hydrogen-free a-SiOC containing 9 at.% carbon (Si42C10O64 cell), reaction Si-C + NH3 → Si-NH2 + H-C of one molecule with one Si-C bond, at one 1.96 Å bond picked for a low product, with the attacked Si bonded to 3 O and 1 C, and the leaving C to 4 Si at angles of 105°, 106° and 127° to the bond | r2SCAN+rVV10 (remark: barely checked against measurements; the glass is a bond-switching model; probably about 0.2 eV too low, to judge by coupled cluster on molecules; the highest of 3 saddles; a higher saddle may lie on the way) | relative TS energy ΔE_TS (w.r.t. the gas-phase reactant and guest-free glass) 1.62 eV
α-cristobalite-type SiO2(101) with 4.9 CH3/nm² attached to surface silicon atoms, Al atom (bonded to 3 Cl, and to O of the surface) of intact adsorbed AlCl3, surface concentration Γ = 0.61 nm⁻² | r2SCAN+rVV10 | length of the shortest aluminum–chlorine bond 2.10 angstrom | maximum bond distance r_max(Al–Cl) 2.12 angstrom | r(Al_ads–O_surf) 1.93 angstrom | height along the surface normal, measured from the adsorbate-free slab's topmost heavy atom 0.4 angstrom
BH3/α-Al2O3(0001) (clean surface), molecular adsorption, coverage 0.73 nm⁻² | ωB97M-V//r2SCAN+rVV10 (remark: not checked against measurements; counts from the monomer, though the vapour can be largely dimers) | adsorbate binding energy E_b (more negative = stronger binding) -1.85 eV
clean NiSi(010) slab (Miller indices referred to the Pnma cell with b shortest), surface Si atom (bonded to 4 Ni and Si, and to C of the adsorbate; level with the adsorbate-free surface's top heavy atom) beside intact adsorbed CF3COOH, surface concentration Γ = 0.89 nm⁻² | r2SCAN on r2SCAN+rVV10 geometries (remark: the thin slab distorts; the surface is metastable, as it has a lower form; at best metastable, as a reacted form is lower) | ground-state partial charge on Si from Bader analysis 0.84 e | final-state Bader charge of Si, including the core-hole charge -0.03 e
the gas-phase dissociative ionization e⁻ + AlCl(SH) → Al(SH)⁺ + Cl + 2 e⁻ | ωB97M-V//ωB97X-D3(BJ) (remark: not checked against measurements) | thermochemical reaction threshold ΔE(0 K) 11.73 eV
free-standing (01-11) film of 4 cation layers cut from hexagonal (P-3m1) La2O3, Miller indices referred to a 3.9 × 3.9 × 6.1 Å cell, clean surface | HSE06 on r2SCAN+rVV10 geometries (remark: this method missed its lab check; the k-mesh can miss a band edge) | IP (bulk VBM, average of both sides) 5.77 eV
Pb adatom on a free-standing 1H-MoS2 monolayer with a V_S2 column vacancy (top and bottom S of the same column missing), in its adsorbed configuration | r2SCAN+rVV10 | net atomic charge of Pb from Bader analysis 0.63 e | m_Hirshfeld(Pb) 0.00 Bohr magnetons | total magnetic moment 0 Bohr magnetons | nearest-neighbor Pb–Mo distance 3.04 angstrom
amorphous In-Ga-Zn oxide (In:Ga:Zn = 2:1:3), Ga atom (bonded to 4 O at 1.84 to 1.89 Å) (the lower in coupling of 2 such), defect-free, quenched sample 2 | r2SCAN with semicore states (remark: such values missed their lab check; a learned potential made the glass) | ⁷¹Ga quadrupole coupling C_Q (eQV_zz/h) -11.5 MHz